Computed values

crystal  space group  case  theory  result
spinel Mg₂VO₄  -  -  rVV10  DOS within ~0.4 eV of E_F 0.369 states/eV per atom; spin polarisation of the electronic states near the Fermi level 99.94 %; maximum local spin moment 0.945 μB
tetragonal Ru₆IrAg  P4/mmm, tetragonal  substitutional Pd on the Ag site (Pd(Ag)), 1 in every 4 substituted  HSE12  DOS within ~0.4 eV of E_F 0.750 states/eV per atom
orthorhombic FrGaP  Immm, orthorhombic  substitutional Si on the P site (Si(P)), 10% Si-doped  r2SCAN+D4+SOC  DOS within ~0.4 eV of E_F 0.236 states/eV per atom
trigonal ScNiAl  P31m, trigonal  substitutional Ga on the Al site (Ga(Al)), 1 in every 9 substituted  HSEsol  DOS within ~0.4 eV of E_F 0.514 states/eV per atom